Formula & Space group & Case & Theory & Remark & Result \\
\hline
amorphous oxide with a metal composition of In:Ga:Zn = 3:2:1 & - & H atom (neighbours Ga at 1.58 Å (which has 3 O), In at 2.22 Å (5 O); nearest O at 2.62 and 2.65 Å; H at 2.17 Å) at an O vacancy holding two H (charge 0; as two H on metals; the missing O was bonded to 2 In and 1 Ga; nearest metals Ga at 2.0 Å, In at 2.0 Å, In at 2.2 Å, Ga at 3.2 Å and Ga at 3.4 Å) & HSE06 on r2SCAN geometries & such values missed their lab check, which had only other elements; a learned potential made the glass & ²H QCC (C_Q) 0.066 MHz; quadrupolar asymmetry 0.26 \\
α-AlF3(01-12) at its fivefold site & - & reaction Al(OH)2* + F* + H2O(g) → Al(OH)3* + HF(g) at a top Al atom (originally bonded to 5 F), 1.92 nm² cell & RPBE//r2SCAN+rVV10 & not checked against measurements & ΔE_rxn for the ligand-uptake step 0.58 eV \\
hexagonal gallium mononitride & - & sulfur substitutional on nitrogen complexed with a manganese substitutional on gallium (S_N–Mn_Ga), charge +1, Cs symmetry, local vibrational mode: the 3rd highest of 3, in a phonon gap & DFT (r2SCAN) & its lab check passed, but had no case like this & mode frequency (harmonic) 373 1/cm; ω_harm (³²S → ³⁴S at the defect S atom) 366 1/cm \\
heavily doped GaSb (F-43m) with 3.12% substitution of Sb by Bi ([Bi] = 5.5×10²⁰ cm⁻³) & - & periodic dopant array, charge state q = 0, cell fixed to the undoped r2SCAN+rVV10 lattice, no SOC & LAK on r2SCAN geometries & the same calculation in HSE06 missed its lab check & calculated doping-induced band gap change between the host-like band edges -0.054 eV \\
amorphous In-Ga oxide (In:Ga = 1:1) & - & O atom (bonded to 3 In; 2.97 Å from the defect) at an O vacancy holding one H (charge +1; as H on metal; the missing O was bonded to 2 In and 2 Ga; nearest metals Ga at 2.1 Å, In at 2.2 Å, Ga at 2.4 Å, In at 2.9 Å and In at 3.4 Å) & LAK on r2SCAN geometries & such values missed their lab check; a learned potential made the glass; the structure isn't a minimum in HSE06 & ¹⁷O NMR quadrupolar coupling parameter C_Q 3.68 MHz \\
thermal ALD of Mo2N on Mo/N-terminated β-Mo2N(001) from MoH2Cp2, then NH3 & - & doses: 10 Pa for 2 s then 100 Pa for 10 s, with 5 s purges & a mean-field microkinetic model on rev-vdW-DF2 (worse than guessing on published processes) & this model missed its lab check; the model lacks some of a nitride's states, so a lack of growth may be false; the precursor already loosens a ligand as it lands; the model has no sink for the precursor's carbon, so any that stays limits growth; saturation is unsure, as dense layers rebuild the surface; no growth of Mo2N, with solid C favoured; that may be false, as this functional puts deposition too far uphill & net areal density of Mo atoms added per cycle at 400 °C 0.00 atoms/nm²; net areal density of N atoms added per cycle at 400 °C 0.00 atoms/nm² \\
gaseous TeI3 & - & name: tellurium triiodide & binary-encounter-Bethe (BEB) theory on G0W0 levels//ωB97X-D3(BJ) & not checked against measurements & total electron-impact ionization cross section at 70 eV 22.1 Å²; total electron-impact ionization cross section at 100 eV 19.8 Å²; total electron-impact ionization cross section at 200 eV 14.1 Å²; total electron-impact ionization cross section at 500 eV 7.60 Å²; total electron-impact ionization cross section at 1000 eV 4.45 Å² \\
zero-bias junction of w-Al0.67Sc0.33N(0001) with Ti-terminated TiN(111) on both sides & - & 8-cation-plane film with zigzag chains of the minority cation, rock-salt TiN strained to the film lattice, abrupt single-domain model, top interface with Ru substituted for the electrode's first-plane metal, P directed toward it & LDA on r2SCAN+rVV10 geometries & not checked against measurements; the electrode is strained by up to 5.6% & electric field in the film perpendicular to the interfaces (positive in the polarisation direction) 5.6 MV/cm \\
adsorbate-free hexagonal La2O3(0001) & - & etch step *LaBr + *O + HBr(g) → *LaBr-Br + *O-H (HBr splitting its H-Br bond; once the site has reacted with 1 HBr), periodic slab with a lateral area of 1.20 nm² & r2SCAN+rVV10 & - & energy of the highest occupied state of the initial slab, referenced to vacuum -6.19 eV; lowest unoccupied orbital energy of the initial slab on the absolute vacuum scale -1.93 eV \\
ScAl & Pm-3m & helium interstitial migration, in a 1 bar helium atmosphere, treated as a dilute solid solution with no compound phases & PBEsol + harmonic transition-state theory on rescaled r2SCAN geometries and vibrations & not checked against measurements & log10 permeability in atoms/(m·s) at 100 °C -26.6; log10 permeability in atoms/(m·s) at 400 °C -7.3; log10 permeability in atoms/(m·s) at 800 °C 1.6 \\
β-trisilicon tetranitride & P63/m & oxygen interstitial complexed with a hafnium substitutional on silicon (O_i–Hf_Si), energetically preferred configuration in each charge state & DFT (r2SCAN) & not checked against measurements & lowest principal value of the force dipole tensor at defect charge q = 0 (positive when it dilates the crystal) 16.5 eV; intermediate eigenvalue of the elastic dipole tensor in charge state 0 (positive for lattice expansion) 22.5 eV; largest principal value of the elastic dipole tensor in charge state 0 (positive for lattice expansion) 29.2 eV \\
indium monoarsenide & F-43m & under uniaxial tension along [210], all other stress components relaxed & DFT (r2SCAN) & - & In-As bond length (most elongated bond of this type) under a tensile strain of 0% 2.646 Å; In-As bond length (most elongated bond of this type) under a tensile strain of 1% 2.651 Å; In-As bond length (most elongated bond of this type) under a tensile strain of 2.5% 2.660 Å; In-As bond length (most elongated bond of this type) under a tensile strain of 5% 2.678 Å; In-As bond length (most elongated bond of this type) under a tensile strain of 7.5% 2.699 Å; In-As bond length (most elongated bond of this type) under a tensile strain of 10% 2.722 Å \\
IrCl(CO)3* + Zn* → Ir(CO)3* + ZnCl* over Ir(111) at an Zn precoverage of 15.5 per nm² & - & simulation cell of 1.03 nm² in the surface plane & harmonic transition-state theory on RPBE//rev-vdW-DF2 & it may split as it lands; the barrier may be too low, as DFT didn't follow the whole path; DFT didn't follow the whole path; may be too fast, as any rise to the separated fragments isn't counted & log₁₀(k1/s⁻¹), forward step, per site with θ = 1 for each adsorbed reactant, T = 200 °C 13.0; log₁₀(k1/s⁻¹), forward step, per site with θ = 1 for each adsorbed reactant, T = 300 °C 13.1; log₁₀(k1/s⁻¹), forward step, per site with θ = 1 for each adsorbed reactant, T = 400 °C 13.1 \\
WC & P-6m2 & free-standing 0.43 nm diameter [0001] nanowire, 4 atoms per repeat, as W2C2 & DFT (r2SCAN) & this method missed its lab check on elements' work functions; partly reconstructed from the ideal cut; magnetic here, unlike the bulk, perhaps spuriously & Φ 4.75 eV \\
amorphous gallium-zinc oxide (1:1 Ga:Zn) & - & O atom (neighbours Ga at 1.85 Å (which has 4 O), Ga at 1.89 Å (3 O), Ga at 1.97 Å (5 O); 2.77 Å from the defect) at an O vacancy holding one H (charge 0; as H on metal; the missing O was bonded to 3 Ga; nearest metals Ga at 1.6 Å, Ga at 2.0 Å, Ga at 2.1 Å, Zn at 3.2 Å and Zn at 3.3 Å) & DFT (r2SCAN) & not checked against measurements; a learned potential made the glass; it may ionize in a larger cell; this form is never the stable one in HSE06 & one-third of the trace of the ¹⁷O hyperfine tensor -76.0 MHz; ¹⁷O HFC tensor principal value of least magnitude -62.0 MHz; intermediate-magnitude ¹⁷O A-tensor principal component -62.0 MHz; oxygen-17 principal hyperfine parameter A of largest magnitude -105 MHz \\
β-carborundum & - & boron substitutional on silicon complexed with an aluminum substitutional on silicon (B_Si–Al_Si), 3C polytype, charge -1, Cs symmetry, local vibrational mode: the highest of 2, mainly a stretch of C-B, in a phonon gap & PBEsol at r2SCAN's lattice & its lab check passed, but had no case like this & mode frequency (harmonic) 704 1/cm \\